First-principles data

Crystal, Case, Method, Remark, Result
unsupported 5-cation-layer (111) slab cleaved from ferroelectric o-ZrO₂ (Pca21), "polarization along c, per 46 Å² cell: 1 H₂O on each side, 1 H⁺ removed from the positive side and added to the negative side", LDA on r2SCAN+rVV10 geometries, not checked against measurements, "surface energy (mean of both faces, relative to the crystal and free H2O at 0 K) 0.8 J/m2; energy relative to the bulk monoclinic (P21/c) phase and free H2O at 0 K 269.4 meV per cation; energy of the crystal that it was cut from relative to the bulk monoclinic (P21/c) phase 40.1 meV per cation; energy change from the bare film (per cell, taking up H2O, negative if favorable) -4.175 eV"
unsupported 8-cation-layer (110) slab cleaved from ferroelectric o-Hf₀.₅Zr₀.₅O₂ (Pca21), "adsorbate-free, polar along c, Hf and Zr ordered in alternate layers", r2SCAN+rVV10, not checked against measurements, surface energy (mean of both faces) 2.0 J/m2; energy relative to the bulk monoclinic (P21/c) phase 603.0 meV per cation; energy of the crystal that it was cut from relative to the bulk monoclinic (P21/c) phase 39.3 meV per cation; magnitude of the difference between its faces' vacuum levels 0.00 eV
unsupported (110) nanosheet comprising 8 cationic layers of m-HfO₂ (P21/c), "relaxed in-plane lattice parameters, as-cut surface areas, clean surfaces", PBEsol on r2SCAN+rVV10 geometries, not checked against measurements, surface energy (mean of both faces) 1.5 J/m2; energy relative to the bulk monoclinic (P21/c) phase 443.2 meV per cation; magnitude of the difference between its faces' vacuum levels 0.01 eV
"freestanding corundum-type Al₂O₃ (α phase, R-3c) nanosheet with (0001) faces and a thickness of 8 cation layers", "Miller indices referred to a 4.8 × 4.8 × 13.0 Å cell, clean surface", r2SCAN+rVV10, not checked against measurements, "surface energy (mean of both faces) 2.2 J/m2; energy relative to the bulk α (corundum, R-3c) phase 327.8 meV per cation; magnitude of the difference between its faces' vacuum levels 0.00 eV"
"substrate-free brookite-type TiO₂ film ((100) orientation, 5 cation layers)", "Miller indices referred to a 9.2 × 5.4 × 5.1 Å cell, clean surface", HSE06 on r2SCAN+rVV10 geometries, not checked against measurements, surface energy (mean of both faces) 1.0 J/m2; magnitude of the difference between its faces' vacuum levels 0.16 eV